Calculated properties

With G0W0@ωB97X-D3(BJ)//ωB97X-D3(BJ), we obtain for gaseous SnMe3(CH2tBu) (name: trimethyl(neopentyl)tin) a negative of the energy of occupied level 1 relative to vacuum, counted from the highest, degenerate levels grouped of 9.4 eV.